Calculated properties

MACE-MPA-0 (machine-learned potential) gives monoclinic MnFe2 (C2/m, No. 12) (-2.4% [001] uniaxial strain) (remark: doubtful) an energy difference ΔE with respect to the unstrained lattice of 5.792 meV atom⁻¹ and a uniaxial stress (tension positive) of -7.674 GPa.
rVV10 gives trigonal YGe2SbTe5 (P3m1, No. 156) (P3m1 ordered phase, 40% dissimilar pairs) a ΔE relative to the P3m1 ordered structure (20% unlike pairs) of 18.94 meV atom⁻¹.
rev-vdW-DF2 predicts that TaMoSe4 (P-6m2) (-1.2% biaxial strain in the (0001) plane) has a DOS near EF (about ±0.2 eV) of 0.442 states/eV per atom, an energy difference ΔE with respect to the unstrained lattice of 4.236 meV atom⁻¹ and a half-trace of the in-plane stress tensor (compression negative) of -2.581 GPa.
LDA gives monoclinic Bi4Sb2STe8 (C2/m, No. 12) a computed smallest valence-to-conduction band gap at the same k-point of 0.207 eV.